Relaxed structures from a DFT study of the reaction Ta(NMe2)5 → Ta(NMe2)4* + NMe2* (dissociative adsorption) on bare anatase TiO2(101)

They can include metastable forms and reference structures, such as a clean host or a free molecule. Learned potentials proposed many of the starting structures, and made any amorphous part.

A slab (C10H30N5O96TaTi48), relaxed in r2SCAN+rVV10 with the first 36 atoms held:
190
Lattice="11.3252 0 0 0 10.2475 0 0 0 32.5" pbc="T T F"
O 3.773 1.525 6
O 7.548 1.525 6
O 11.323 1.525 6
O 1.885 6.649 6
O 5.661 6.649 6
O 9.436 6.649 6
O 1.886 3.627 6.66
O 5.661 3.627 6.66
O 9.436 3.627 6.66
O 3.773 8.751 6.66
O 7.548 8.751 6.66
O 11.323 8.751 6.66
Ti 3.774 3.12 6.878
Ti 7.549 3.12 6.878
Ti 11.324 3.12 6.878
Ti 1.886 8.243 6.878
Ti 5.661 8.243 6.878
Ti 9.436 8.243 6.878
Ti 3.773 0.345 7.408
Ti 7.548 0.345 7.408
Ti 11.323 0.345 7.408
O 3.773 5.083 7.402
O 7.548 5.083 7.402
O 11.323 5.083 7.402
Ti 1.885 5.469 7.408
Ti 5.66 5.469 7.408
Ti 9.435 5.469 7.408
O 1.886 10.207 7.402
O 5.661 10.207 7.402
O 9.436 10.207 7.402
O 3.773 2.171 8.378
O 7.549 2.171 8.378
O 11.324 2.171 8.378
O 1.886 7.295 8.378
O 5.661 7.295 8.378
O 9.436 7.295 8.378
O 9.436 5.044 9.445
O 7.548 10.163 9.447
O 1.886 5.04 9.461
O 5.657 5.043 9.45
O 0.002 10.161 9.463
O 3.774 10.161 9.468
Ti 3.77 1.635 10.31
Ti 0.003 1.656 10.316
Ti 7.539 1.677 10.318
Ti 1.891 6.786 10.307
Ti 5.659 6.801 10.318
Ti 9.441 6.81 10.308
O 1.886 2.066 10.373
O 5.656 2.069 10.372
O 9.436 2.068 10.364
O 0.002 7.193 10.377
O 3.773 7.192 10.383
O 7.552 7.196 10.369
O 0 3.564 10.933
O 3.769 3.567 10.946
O 7.546 3.564 10.94
O 5.663 8.689 10.95
O 9.44 8.689 10.947
Ti 1.89 3.931 11.016
Ti 5.646 3.949 10.986
Ti 9.441 3.936 10.967
O 1.887 8.686 10.952
Ti 0.009 9.068 11.029
Ti 7.548 9.078 10.987
Ti 3.77 9.056 11.07
O 7.544 0.615 11.837
O 1.892 5.735 11.85
O 5.663 5.741 11.842
O 9.444 5.739 11.836
O 0.003 0.618 11.854
O 3.756 0.621 11.857
O 9.454 3.536 12.935
O 1.867 3.533 12.993
O 5.645 3.553 12.956
O 0.012 8.661 12.988
O 3.774 8.667 12.996
O 7.553 8.67 12.956
Ti 9.445 5.366 13.747
Ti 0.003 0.182 13.809
Ti 3.761 0.156 13.802
Ti 7.527 0.211 13.803
O 9.434 0.59 13.848
Ti 1.908 5.339 13.766
Ti 5.658 5.344 13.795
O 7.552 5.725 13.848
O 1.878 0.596 13.898
O 5.647 0.587 13.854
O 0.006 5.702 13.893
O 3.784 5.721 13.881
O 3.766 2.086 14.448
O 7.536 2.086 14.39
Ti 9.431 2.458 14.427
O 5.667 7.214 14.431
O 9.441 7.203 14.437
O 11.318 2.079 14.495
Ti 5.633 2.479 14.463
O 1.896 7.203 14.464
Ti 7.545 7.614 14.474
Ti 1.892 2.459 14.564
Ti 0.018 7.577 14.574
Ti 3.78 7.562 14.689
O 9.391 4.242 15.304
O 7.532 9.385 15.347
O 5.666 4.248 15.357
O 1.974 4.283 15.35
O 3.755 9.396 15.38
O 11.309 9.379 15.36
O 5.675 2.008 16.404
O 9.337 2.029 16.423
O 7.517 7.163 16.414
O 1.922 2.104 16.542
O 0.024 7.16 16.478
O 3.83 7.171 16.527
O 0.02 4.36 17.146
Ti 9.532 3.943 17.193
Ti 5.704 3.85 17.343
Ti 1.956 3.97 17.254
Ti 11.287 8.908 17.34
O 9.415 9.41 17.346
O 7.587 4.171 17.442
Ti 3.767 8.923 17.365
Ti 7.529 8.964 17.383
O 5.667 9.349 17.438
O 1.849 9.412 17.418
O 3.793 4.239 17.53
Ti 5.641 1.066 17.9
Ti 9.425 1.054 17.878
Ti 7.556 6.184 17.893
Ti 1.861 0.982 18.05
O 9.422 5.705 17.969
O 3.762 0.619 18.117
O 11.273 0.576 18.093
O 5.727 5.677 18.122
Ti 0.024 6.123 18.129
O 7.564 0.584 18.172
O 1.881 5.727 18.184
Ti 3.833 6.146 18.443
O 5.697 2.644 18.785
O 9.909 2.74 18.787
O 7.597 7.778 18.795
O 11.197 7.821 18.817
O 1.527 2.938 18.853
O 3.667 7.939 18.869
H 8.964 4.567 20.148
N 11.063 4.946 20.079
H 1.734 9.03 20.123
N 1.584 0.888 20.184
H 8.205 2.368 20.198
Ta 0.115 2.692 20.215
H 5.14 3.986 20.243
N 4.092 5.819 20.344
H 0.091 9.635 20.33
H 3.413 1.952 20.432
H 3.534 0.196 20.58
H 1.693 5.543 20.635
H 9.437 6.219 20.598
C 1.127 9.804 20.602
C 9.72 5.161 20.662
H 0.474 6.822 20.744
H 8.107 0.694 20.778
C 2.906 1.064 20.807
C 5.063 4.876 20.86
H 6.064 5.339 20.918
C 0.66 5.754 20.901
C 8.507 1.694 20.994
H 3.04 7.512 21.034
N 9.955 1.669 21.19
C 3.83 6.836 21.347
H 2.743 3.633 21.377
H 4.732 7.434 21.542
H 9.709 4.881 21.723
H 1.237 9.68 21.686
H 2.805 1.128 21.894
H 8.024 2.032 21.923
H 4.799 4.57 21.882
H 0.511 5.56 21.965
H 9.948 9.975 22.032
N 0.792 3.15 22.052
C 10.211 0.759 22.302
C 2.167 3.578 22.297
H 3.538 6.365 22.296
H 11.253 0.784 22.604
H 2.182 4.574 22.752
H 2.67 2.896 22.993
H 10.303 3.129 23.125
H 9.592 1.028 23.167
C 0.031 3.346 23.274
H 0.123 4.38 23.63
H 0.418 2.701 24.075

A slab (C10H30N5O96TaTi48), relaxed in r2SCAN+rVV10 with the first 36 atoms held:
190
Lattice="11.3252 0 0 0 10.2475 0 0 0 32.5" pbc="T T F"
O 3.773 1.525 6
O 7.548 1.525 6
O 11.323 1.525 6
O 1.885 6.649 6
O 5.661 6.649 6
O 9.436 6.649 6
O 1.886 3.627 6.66
O 5.661 3.627 6.66
O 9.436 3.627 6.66
O 3.773 8.751 6.66
O 7.548 8.751 6.66
O 11.323 8.751 6.66
Ti 3.774 3.12 6.878
Ti 7.549 3.12 6.878
Ti 11.324 3.12 6.878
Ti 1.886 8.243 6.878
Ti 5.661 8.243 6.878
Ti 9.436 8.243 6.878
Ti 3.773 0.345 7.408
Ti 7.548 0.345 7.408
Ti 11.323 0.345 7.408
O 3.773 5.083 7.402
O 7.548 5.083 7.402
O 11.323 5.083 7.402
Ti 1.885 5.469 7.408
Ti 5.66 5.469 7.408
Ti 9.435 5.469 7.408
O 1.886 10.207 7.402
O 5.661 10.207 7.402
O 9.436 10.207 7.402
O 3.773 2.171 8.378
O 7.549 2.171 8.378
O 11.324 2.171 8.378
O 1.886 7.295 8.378
O 5.661 7.295 8.378
O 9.436 7.295 8.378
O 5.658 5.046 9.447
O 9.436 5.043 9.449
O 1.885 5.042 9.459
O 0.001 10.159 9.469
O 3.772 10.16 9.467
O 7.549 10.163 9.451
Ti 3.771 1.638 10.311
Ti 0.003 1.655 10.322
Ti 7.541 1.676 10.319
Ti 1.887 6.794 10.304
Ti 5.659 6.808 10.315
Ti 9.441 6.8 10.299
O 1.885 2.065 10.375
O 5.656 2.069 10.372
O 9.436 2.065 10.368
O 0 7.198 10.376
O 3.77 7.197 10.378
O 7.554 7.199 10.368
O 0 3.563 10.931
O 3.769 3.568 10.942
O 7.547 3.564 10.937
Ti 1.89 3.932 11.01
Ti 9.442 3.928 10.991
Ti 5.648 3.952 10.979
O 1.883 8.687 10.962
O 5.663 8.69 10.954
O 9.44 8.689 10.956
Ti 0.003 9.073 11.036
Ti 7.553 9.077 10.991
Ti 3.769 9.058 11.066
O 7.55 0.618 11.841
O 1.886 5.742 11.845
O 5.657 5.75 11.835
O 9.45 5.739 11.832
O -0.001 0.618 11.863
O 3.759 0.62 11.855
O 5.655 3.566 12.943
O 1.858 3.543 12.983
O 9.458 3.533 12.954
O 0.011 8.664 13.01
O 3.772 8.667 13.001
O 7.551 8.674 12.963
Ti 9.448 5.361 13.73
Ti 0.003 0.195 13.833
Ti 3.762 0.159 13.803
Ti 7.535 0.217 13.803
Ti 1.896 5.358 13.754
Ti 5.654 5.366 13.785
O 7.551 5.744 13.83
O 1.878 0.601 13.897
O 5.651 0.585 13.858
O 9.436 0.598 13.87
O 0.005 5.722 13.893
O 3.778 5.746 13.862
O 3.768 2.097 14.409
O 7.537 2.091 14.396
Ti 5.637 2.487 14.44
O 9.445 7.211 14.45
O 11.322 2.083 14.512
Ti 1.901 2.469 14.549
Ti 9.43 2.453 14.504
O 1.884 7.208 14.496
O 5.668 7.22 14.457
Ti 7.555 7.611 14.478
Ti 0.006 7.602 14.583
Ti 3.774 7.571 14.686
O 1.977 4.293 15.328
O 5.653 4.265 15.335
O 9.385 4.277 15.288
O 3.738 9.405 15.382
O 7.558 9.39 15.356
O 11.311 9.393 15.388
O 5.646 2.029 16.369
O 7.55 7.165 16.422
O 1.959 2.124 16.528
O 9.34 2.083 16.482
O 3.814 7.178 16.531
O 11.32 7.194 16.542
O 0.013 4.455 17.094
Ti 1.905 4.011 17.224
Ti 9.478 3.964 17.159
Ti 5.666 3.883 17.313
O 7.574 4.219 17.391
Ti 3.766 8.911 17.37
Ti 11.309 8.896 17.396
Ti 7.516 8.977 17.361
O 5.657 9.339 17.403
O 1.832 9.448 17.439
O 9.457 9.44 17.429
O 3.779 4.27 17.504
Ti 5.634 1.081 17.855
Ti 7.562 6.205 17.918
Ti 1.911 1.021 18.045
Ti 9.398 1.028 18.033
O 3.78 0.615 18.107
O 7.519 0.579 18.118
O 5.725 5.684 18.14
O 9.411 5.72 18.089
O 1.875 5.737 18.206
Ti 0.011 6.117 18.161
O 11.308 0.692 18.301
Ti 3.832 6.14 18.458
O 5.687 2.662 18.741
O 9.887 2.909 18.71
O 1.452 2.962 18.791
O 7.566 7.816 18.796
O 11.281 7.829 18.893
O 3.68 7.94 18.881
H 7.927 2.573 19.913
Ta 11.311 2.471 19.998
N 11.152 4.693 20.142
N 1.808 1.05 20.18
N 9.447 1.103 20.186
H 5.264 4.02 20.211
H 10.217 9.378 20.203
H 3.255 2.602 20.329
H 9.038 4.549 20.292
N 4.071 5.759 20.343
H 0.808 9.434 20.324
H 3.899 0.96 20.414
C 8.214 1.798 20.619
H 1.864 5.034 20.613
H 8.503 9.497 20.557
H 7.391 1.081 20.666
C 3.064 1.601 20.714
H 0.833 6.457 20.73
H 2.524 9.388 20.695
C 9.472 9.98 20.718
C 9.876 5.021 20.802
H 9.711 6.105 20.795
C 1.613 9.985 20.799
C 5.018 4.819 20.903
C 0.875 5.376 20.913
H 2.903 7.376 21.007
H 5.95 5.334 21.192
C 3.683 6.712 21.364
H 8.301 2.27 21.602
H 4.543 7.326 21.671
H 3.056 1.62 21.805
H 4.612 4.363 21.819
H 9.881 4.686 21.849
H 9.695 9.944 21.79
H 1.388 10.094 21.87
N 11.323 2.433 22.017
H 0.741 5.242 21.99
H 1.915 3.364 22.082
H 3.317 6.187 22.259
H 9.543 1.456 22.62
C 1.167 2.929 22.738
C 10.399 1.964 23.034
H 1.635 2.114 23.306
H 0.87 3.698 23.462
H 10.911 1.264 23.708
H 10.041 2.801 23.652

A slab (C10H30N5O96TaTi48), relaxed in r2SCAN+rVV10 with the first 36 atoms held:
190
Lattice="11.3252 0 0 0 10.2475 0 0 0 32.5" pbc="T T F"
O 3.773 1.525 6
O 7.548 1.525 6
O 11.323 1.525 6
O 1.886 6.649 6
O 5.661 6.649 6
O 9.436 6.649 6
O 1.886 3.627 6.66
O 5.661 3.627 6.66
O 9.436 3.627 6.66
O 3.773 8.751 6.66
O 7.548 8.751 6.66
O 11.323 8.751 6.66
Ti 3.774 3.12 6.878
Ti 7.549 3.12 6.878
Ti 11.324 3.12 6.878
Ti 1.886 8.243 6.878
Ti 5.661 8.243 6.878
Ti 9.436 8.243 6.878
Ti 3.773 0.345 7.408
Ti 7.548 0.345 7.408
Ti 11.323 0.345 7.408
O 3.773 5.083 7.402
O 7.548 5.083 7.402
O 11.324 5.083 7.402
Ti 1.885 5.469 7.408
Ti 5.66 5.469 7.408
Ti 9.435 5.469 7.408
O 1.886 10.207 7.402
O 5.661 10.207 7.402
O 9.436 10.207 7.402
O 3.774 2.171 8.378
O 7.549 2.171 8.378
O 11.324 2.171 8.378
O 1.886 7.295 8.378
O 5.661 7.295 8.378
O 9.436 7.295 8.378
O 5.655 5.043 9.448
O 9.439 5.041 9.445
O 7.549 10.164 9.445
O 1.883 5.036 9.466
O 0.003 10.166 9.453
O 3.775 10.162 9.466
Ti 3.766 1.636 10.311
Ti 0.002 1.675 10.318
Ti 7.543 1.677 10.317
Ti 1.894 6.783 10.32
Ti 5.66 6.798 10.316
Ti 9.439 6.8 10.317
O 1.884 2.069 10.374
O 5.655 2.068 10.37
O 9.436 2.071 10.366
O 0.004 7.19 10.374
O 3.774 7.189 10.381
O 7.551 7.194 10.366
O 0.001 3.563 10.95
O 3.766 3.567 10.946
O 7.545 3.565 10.939
O 1.888 8.685 10.943
O 5.663 8.688 10.944
O 9.441 8.69 10.938
Ti 1.894 3.943 11.017
Ti 5.645 3.944 10.981
Ti 9.435 3.949 10.976
Ti 0.008 9.071 10.986
Ti 7.549 9.076 10.979
Ti 3.772 9.057 11.062
O 0.004 0.615 11.849
O 7.545 0.61 11.834
O 5.662 5.739 11.842
O 9.44 5.736 11.836
O 3.75 0.617 11.856
O 1.904 5.727 11.86
O 5.635 3.539 12.94
O 9.443 3.537 12.943
O 7.55 8.66 12.948
O 1.877 3.522 13.019
O 0.019 8.659 12.95
O 3.777 8.656 12.991
Ti 3.756 0.145 13.807
Ti -0.001 0.207 13.795
Ti 7.532 0.203 13.797
O 5.645 0.575 13.846
O 9.435 0.585 13.845
Ti 1.908 5.309 13.809
Ti 5.663 5.334 13.788
Ti 9.446 5.329 13.793
O 1.873 0.588 13.903
O 0.014 5.699 13.852
O 3.781 5.696 13.902
O 7.556 5.705 13.857
O 7.535 2.082 14.377
Ti 5.634 2.463 14.445
Ti 9.428 2.471 14.448
O 1.896 7.193 14.45
O 9.448 7.202 14.403
O 3.756 2.077 14.461
O 11.318 2.062 14.491
O 5.672 7.196 14.45
Ti 0.018 7.582 14.457
Ti 7.555 7.604 14.464
Ti 1.893 2.461 14.578
Ti 3.778 7.555 14.673
O 5.673 4.223 15.325
O 9.471 4.241 15.335
O 11.308 9.337 15.336
O 7.539 9.367 15.338
O 1.9 4.256 15.41
O 3.745 9.383 15.37
O 5.657 1.982 16.387
O 9.316 2.009 16.38
O 0.012 7.099 16.416
O 7.615 7.131 16.409
O 3.792 7.151 16.513
O 1.903 2.052 16.58
Ti 9.463 3.825 17.34
Ti 5.678 3.861 17.306
Ti 11.281 8.956 17.301
Ti 1.947 3.862 17.362
O 0.028 4.199 17.402
O 3.781 4.23 17.416
O 7.585 4.218 17.354
Ti 3.778 8.898 17.378
Ti 7.507 8.938 17.378
O 9.403 9.32 17.389
O 1.861 9.373 17.433
O 5.652 9.353 17.372
O 11.266 0.597 17.912
Ti 9.376 1.043 17.851
Ti 5.638 1.072 17.896
Ti 0.024 6.177 17.937
Ti 7.59 6.164 17.889
O 5.718 5.691 18.017
Ti 1.858 0.946 18.072
O 7.517 0.534 18.17
O 3.767 0.572 18.209
O 9.466 5.646 18.171
O 1.878 5.661 18.25
Ti 3.825 6.101 18.354
O 5.697 2.693 18.744
O 9.458 2.625 18.765
O 7.525 7.759 18.792
O 11.298 7.8 18.777
O 3.752 7.908 18.861
O 1.967 2.706 19.034
H 11.279 3.859 19.727
H 10.773 9.891 20.09
N 4.213 5.698 20.221
H 1.551 8.65 20.239
N 1.38 0.495 20.257
H 4.567 0.503 20.382
H 10.781 1.402 20.374
H 6.174 4.947 20.35
H 0.082 5.456 20.533
H 3.063 9.479 20.531
C 11.277 0.458 20.619
H 6.042 6.716 20.551
C 11.314 4.368 20.685
H 2.289 6.375 20.734
H 5.922 1.565 20.811
C 5.559 5.75 20.763
C 2 9.505 20.751
Ta 2.163 2.279 21.04
C 3.307 6.369 21.127
C 4.976 1.144 21.163
H 10.35 4.203 21.186
H 3.614 7.413 21.294
N 4.054 2.218 21.499
N 1.092 3.886 21.498
H 11.173 0.264 21.688
H 1.844 9.398 21.831
H 5.538 5.636 21.853
H 5.181 0.519 22.044
H 3.297 5.869 22.104
H 5.596 3.469 22.152
C 4.631 3.094 22.501
H 1.2 5.648 22.631
H 3.986 3.95 22.692
C 1.084 4.57 22.78
N 1.724 1.615 22.923
H 11.037 2.257 22.948
H 3.55 0.632 23.328
H 0.13 4.417 23.299
H 4.79 2.554 23.444
H 1.886 4.217 23.427
C 0.429 1.726 23.573
H 0.011 0.736 23.801
C 2.586 0.828 23.789
H 2.129 10.106 24.032
H 0.518 2.257 24.531
H 2.754 1.344 24.747
